{"compound": "monoclinic MgSb₂F₈", "space_group": "C2/m", "method": "HSE06+D3", "volume [Å³/atom]": 14.4}
{"compound": "monoclinic MoWSTe₃", "space_group": "Cm", "system": "W-site Cr, 1 in 4", "method": "HISS", "computed widest gap near the Fermi level [eV]": 0.611, "computed gap between filled and empty levels [eV]": 0.611}
{"compound": "InGaNAs", "space_group": "Pmm2", "system": "neutral As vacancy, 32-atom cell, from the pure elements", "method": "PET-OMAD-S (machine-learned potential)", "defect formation energy [eV]": -0.37}
{"compound": "rhombohedral BiSc₂Se", "space_group": "R3̄m", "system": "Sc-site Ti, 1 in 14", "method": "r2SCAN", "density of states within about 0.4 eV of the Fermi level [states/eV per atom]": 0.491}
{"compound": "trigonal ZrSc₂Ba₃O₉", "space_group": "P3̄m1", "system": "neutral O vacancy (next to 2 Sc), 30-atom cell, from the pure elements", "method": "HSE06", "remark": "doubtful: it includes the strain energy of another functional's geometry", "defect formation energy [eV]": -1.84}
{"compound": "tetragonal FeTa₅", "space_group": "P4/mmm", "system": "(110) surface plane, 9.0 Å film", "method": "PBEsol", "density of states within about 0.2 eV of the Fermi level [states/eV per atom]": 1.077, "spin polarisation near the Fermi level [%]": 2.63, "largest spin moment on one atom [μB]": 0.917}
{"compound": "hexagonal BiPd₂", "space_group": "P6̄2m", "system": "(101̄0) surface plane, 13.3 Å film", "method": "HSE06", "work function [eV]": 4.40}
{"compound": "ilmenite-type ZnSiO₃", "space_group": "R3̄", "system": "Zn-site Ag, 1 in 8", "method": "LDA", "net spin moment of the cell [μB]": 0.999, "largest spin moment on one atom [μB]": 0.432}
{"compound": "rhombohedral Ga₂NiFe₄", "space_group": "R3̄m", "system": "neutral C interstitial, 28-atom cell", "method": "HSE06", "density of states within about 0.4 eV of the Fermi level [states/eV per atom]": 0.317, "spin polarisation near the Fermi level [%]": -24.87, "largest spin moment on one atom [μB]": 3.033}
{"compound": "monoclinic Bi₂FeF₈", "space_group": "C2/m", "system": "(010) surface plane, 11.0 Å film", "method": "PBEsol", "ionization energy [eV]": 3.97}
{"compound": "CaAu6Si2", "space_group": "P4/mmm", "method": "vdW-DF-cx", "density of states within about 0.4 eV of the Fermi level [states/eV per atom]": 0.297}
{"compound": "tetragonal NbSiSb", "space_group": "P4/nmm", "system": "(100) surface plane, 3.6 Å film", "method": "HSE06", "remark": "doubtful: it includes the strain energy of another functional's geometry", "surface energy [J/m2]": 1.78}
{"compound": "orthorhombic GaLaCaSi", "space_group": "Amm2", "system": "Si-site Sn, 1 in 7", "method": "r²SCAN+rVV10", "substitution energy [eV]": -0.12}
{"compound": "monoclinic Pt₄S₂Se₃Te₃", "space_group": "Pm", "system": "neutral Se antisite on the Te site (site 3 of 3), 24-atom cell, from the pure elements", "method": "PBEsol", "defect formation energy [eV]": -0.03}
{"compound": "rhombohedral GaIrRuMn", "space_group": "R3m", "method": "PBEsol", "density of states within about 0.4 eV of the Fermi level [states/eV per atom]": 0.588, "largest spin moment on one atom [μB]": 3.052}
{"compound": "tetragonal CuHfGe₂", "space_group": "P4/nmm", "system": "(100) surface plane, 9.4 Å film", "method": "PBEsol", "work function [eV]": 4.46}
{"compound": "tetragonal PdLa₂O₂", "space_group": "I4/mmm", "system": "(100) surface plane, 5.9 Å film", "method": "AM05", "remark": "doubtful: it includes the strain energy of another functional's geometry", "surface energy [J/m2]": 1.04}
{"compound": "hexagonal Na₃TeH", "space_group": "P6₃/mmc", "system": "Te-site Sb, 1 in 6", "method": "r2SCAN", "net spin moment of the cell [μB]": 1, "largest spin moment on one atom [μB]": 0.268}
{"compound": "InGa4Al2P7", "space_group": "R3m", "system": "neutral Ga-on-P antisite (site 4 of 7), 42-atom cell", "method": "N12", "remark": "doubtful: the moment doesn't fit the electron count, so bands are partly filled on this k-mesh", "net spin moment of the cell [μB]": 1.745, "largest spin moment on one atom [μB]": 0.271}
{"compound": "Na2PbMnBr6", "space_group": "R3", "system": "neutral Br vacancy (site 1 of 2), 30-atom cell", "method": "r2SCAN", "mean outward shift of the defect site's first shell of neighbours [Å]": 0.072, "largest shift of a host atom [Å]": 0.426}
{"compound": "trigonal Mo₂WTaC₄", "space_group": "P3m1", "system": "C-site P (next to 3 Ta and 3 W), 1 in 16", "method": "r2SCAN", "substitution energy [eV]": 0.57}
{"compound": "tetragonal In₂BaTe₄", "space_group": "P4/nbm", "system": "(101) surface plane, 13.6 Å film", "method": "PBEsol", "surface energy [J/m2]": 0.44}
{"compound": "γ-AlTi", "space_group": "P4/mmm", "system": "Al-site Co, 1 in 16", "method": "r2SCAN", "remark": "doubtful: the cells may be in different spin or electronic states, so their differences needn't come from the stated change", "lattice constant c [Å]": 4.056, "change in volume per atom [%]": -0.752}
{"compound": "monoclinic Co₂Sc₂Mg₃", "space_group": "P2/m", "method": "optB88-vdW", "density of states within about 0.4 eV of the Fermi level [states/eV per atom]": 0.780}
{"compound": "monoclinic AuV", "space_group": "P2₁/m", "method": "r²SCAN+SOC", "density of states within about 0.2 eV of the Fermi level [states/eV per atom]": 0.727, "mean Fermi velocity [10⁵ m/s]": 3.317}
{"compound": "HfWSi2C4", "space_group": "P3m1", "method": "PBEsol", "reflectance at 589 nm [%]": 34.67, "refractive index at 589 nm": 3.060, "extinction coefficient at 589 nm": 1.501, "refractive index at 193 nm": 2.581, "extinction coefficient at 193 nm": 2.361}
{"compound": "FeSi-type RuGe", "system": "Ge-site S, 1 in 16", "method": "HSE06", "computed gap between filled and empty levels [eV]": 0.000, "net spin moment of the cell [μB]": 2, "largest spin moment on one atom [μB]": 0.249}
{"compound": "Pt2NiAg", "space_group": "R-3m", "method": "HISS", "density of states within about 0.2 eV of the Fermi level [states/eV per atom]": 0.323, "spin polarisation near the Fermi level [%]": -16.63, "largest spin moment on one atom [μB]": 1.440}
{"compound": "AlB2-type ScB₂", "space_group": "P6/mmm", "system": "B-site F, 1 in 16", "method": "LDA", "density of states within about 0.4 eV of the Fermi level [states/eV per atom]": 0.300}
{"compound": "orthorhombic Zn₄Au₂EuSrGe₂", "space_group": "Amm2", "method": "r2SCAN", "energy of formation [eV/atom]": -0.55}
{"compound": "tetragonal Co₅GeSi₄", "space_group": "P4/m", "system": "(110) surface plane, 13.6 Å film", "method": "r2SCAN", "density of states within about 0.2 eV of the Fermi level [states/eV per atom]": 0.388}
{"compound": "Ruddlesden–Popper Ti₂Sr₃O₇", "space_group": "I4/mmm", "method": "GW (G0W0@HSE06)", "computed widest gap near the Fermi level [eV]": 3.798, "computed gap between filled and empty levels [eV]": 3.798, "measured": "band gap 3.2 eV (layered perovskite)"}